Computed values

- rhombohedral LaCaAsS [R3m, rhombohedral]: PET-OMAD-S (machine-learned potential) shear modulus (Hill average) 28.35 GPa, Young's modulus (Hill average) 73.70 GPa, elastic constant C11 98.86 GPa, elastic constant C12 43.87 GPa, elastic constant C13 46.86 GPa, elastic constant C33 81.50 GPa
- tetragonal SnCaS₂ [P4/mmm, tetragonal]: DFT (PBEsol) shear modulus (Hill average) 33.15 GPa, Young's modulus (Hill average) 84.39 GPa, elastic constant C11 108.5 GPa, elastic constant C12 56.34 GPa, elastic constant C13 20.16 GPa, elastic constant C33 146.7 GPa